Simulation summary

Q: What does r2SCAN+rVV10 with HSE06 band edges give for a GaN(110) (F-43m)/MgTa2O6(100) (P4_2/mnm) junction?
A: The valence band step from MgTa2O6 to GaN is 1.37 eV and the conduction band step from MgTa2O6 to GaN is -0.0674 eV.

Task: estimate the r2SCAN+rVV10 with HSE06 band edges result for a CuGaSe2(101) (I-42d)/Sr2NI(0001) (R-3m) junction.
Answer: valence band step from Sr2NI to CuGaSe2 0.648 eV and conduction band step from Sr2NI to CuGaSe2 -0.787 eV